Computed values

ordered AlAs0.5Sb0.5 (F-43m, No. 216), -1.5% biaxial strain in the (001) plane; DFT (PBEsol); mass density 4.057 g cm⁻³; mean nearest-neighbor separation 2.517 angstrom; shortest bond length from Al to its first coordination sphere 2.481 angstrom; longest center-to-vertex distance in the Al coordination polyhedron 2.627 angstrom; out-of-plane strain ε_⊥ for the (001) orientation 1.484 %
ScBi2InO6 (R-3, No. 148); hybrid DFT (HSE06); calculated band gap 3.90 eV
PbZrO3 (Amm2, No. 38), +1.6% biaxial strain in the (001) plane; HSE06@PBE; calculated min. direct gap 3.921 eV
Cd2HgS3 (Imm2), -0.75% biaxial strain in the (001) plane; DFT (PBEsol) (remark: without LO-TO splitting); maximum zone-center phonon frequency (no LO-TO splitting) 292 cm^-1
ordered In0.8Al0.2P (R3m, No. 160), +2.4% biaxial strain in the (10-10) plane; GFN1-xTB (tight binding); E_strain 9.708 meV/atom; direction-averaged in-plane stress σ_ip (positive for tension) 2.557 GPa
LiInOTe (Pmm2, No. 25); DFT (LDA); E_f -1.07 eV atom⁻¹
ordered GaSe0.75S0.25 (P3m1, No. 156); GW (G₀W₀@PBE); calculated band gap 1.79 eV
MoSeO4 (P2/m), at 2.5 GPa; DFT (PBEsol); net magnetization 0.00 Bohr magnetons per atom
NaY2CuS4 (Cmcm, No. 63), +0.75% uniaxial strain along [001]; DFT (PBEsol); atomic volume 21.0 Å³ per atom
Ga4Al2P5As (Pmm2, No. 25); DFT (PBEsol); lattice parameter a 3.879 angstrom; unit cell dimension b 3.880 angstrom; unit-cell parameter c 16.44 angstrom; mass density 3.775 g cm⁻³; mean nearest-neighbor separation 2.370 angstrom
ZrMo2S6, sheet; optB86b-vdW; work function 5.99 eV
TaTi2VSi4 (Pmm2, No. 25), at 16 GPa; optB88-vdW; atomic volume 13.4 Å³ per atom
V6GaPb (Pm-3, No. 200); DFT (PBE); atomic volume 14.9 Å³ per atom
ordered InP0.8As0.2 (I-4, No. 82), at 6 GPa; HSE06@PBE; calculated band gap 1.40 eV
CsAu3Se2 (P-3m1, No. 164), -0.75% biaxial strain in the (10-10) plane; HSE06@PBE; calculated band gap 2.03 eV
MgCdHg3ZnTe6 (P1); DFT (r2SCAN); lattice parameter a 7.514 angstrom; unit cell dimension b 7.906 angstrom; unit-cell parameter c 7.909 angstrom; mass density 6.402 g cm⁻³; mean nearest-neighbor separation 2.749 angstrom; shortest bond length from Mg to its first coordination sphere 2.776 angstrom